First-principles data

| Formula | Space group | Case | Functional | Mean density of states in a window of roughly ±0.4 eV centred on E_F [states/eV per atom] |
|---|---|---|---|---|
| ScCuGe | P31m | Si substituting for Ge (next to 3 Cu and 6 Sc), 1 in 9 | r2SCAN+SOC | 0.191 |